α-quartz SiO2, pair made of C on the Si site and C on the Si site, charge +1, spin 1/2, about C1 symmetry, nucleus: Si with 4 O at 1.61 Å, 4.11 Å from the atom with the most spin
functional: hybrid DFT (HSE06)
remark: the isotropic part lacks core polarization
²⁹Si a_iso: -1.90 MHz
A_dip(²⁹Si) (A∥ = A_iso + 2A_dip): -0.46 MHz

gas-phase dissociative electron attachment e⁻ + Si(iBu)F2 → SiF2⁻ + iBu
functional: ωB97M-V//ωB97X-D3(BJ)
remark: not checked against measurements
thermochemical threshold at 0 K: 1.30 eV

melt-quenched amorphous InGaZnO4 (quench rate 3 K/ps), O atom (bonded to 1 In, 1 Ga and 1 Zn at 1.92 to 2.10 Å), defect-free, quenched sample 3
functional: r2SCAN with semicore states
remark: such values missed their lab check; a learned potential made the glass; the sign means little, as η is near 1
nuclear quadrupole coupling constant C_Q of ¹⁷O: 3.42 MHz

the reaction cyclo[CH(SiI)CHCHCHCH]* → cyclo[CH(Si)CHCHCHCH]* + I* on Si-terminated NbSi2(10-12)
functional: optB88-vdW//rev-vdW-DF2
remark: the same calculation in rev-vdW-DF2 missed its lab check
reaction barrier measured from the adsorbed reactant: 0.37 eV

gas-phase dissociative electron attachment e⁻ + Si(nPr)(OMe)3 → Si(OMe)3⁻ + nPr
functional: ωB97M-V//ωB97X-D3(BJ)
remark: not checked against measurements
thermochemical threshold at 0 K: 2.54 eV

the reaction HCOOH* → COOH* + H* on Mo(110) precovered with 7.1 F per nm², 1.12 nm² cell
functional: harmonic transition-state theory on optB88-vdW//rev-vdW-DF2
remark: the same calculation in rev-vdW-DF2 missed its lab check on clean surfaces' barriers; the layer rearranges into a higher form than its reference, and a lower one may exist; the barrier may be too high, as the path starts above the reactants' lowest state
log10 kf(200 °C) in s⁻¹: 8.2
log10 kf(300 °C) in s⁻¹: 9.2
log10 kf(400 °C) in s⁻¹: 9.8

isolated slab with 8 metal-atom layers built from bulk P42/nmc HfO2 in the (100) orientation, indexed on a 3.6 × 3.6 × 5.2 Å cell, bare
functional: PBEsol on r2SCAN+rVV10 geometries
remark: not checked against measurements; the film left that phase as it relaxed, and what it became depends on the search
surface excess energy per unit area relative to the parent crystal, averaged over both sides: 1.230 J m⁻²
E − E(bulk monoclinic P21/c): 487.6 meV per cation
abs(E_vac(top face) − E_vac(bottom face)): 0.00 eV

β-Ga2O3, pair made of a native O interstitial and Al on the Ga site, charge +1, spin 1/2, on the Ga site with 6 O at a mean 2.00 Å, about C1 symmetry, nucleus: O with 1 O at 1.31 Å and 2 Ga at 2.06 Å, part of the defect, 1.31 Å from the atom with the most spin
functional: PBEsol on HSE06 geometries
isotropic ¹⁷O hyperfine constant A_iso: -21.3 MHz
electron–nuclear dipolar coupling constant T for ¹⁷O (A∥ = A_iso + 2T): -66.6 MHz
¹⁷O quadrupole coupling constant: -12.7 MHz
local spin population from Voronoi analysis: 0.377 electrons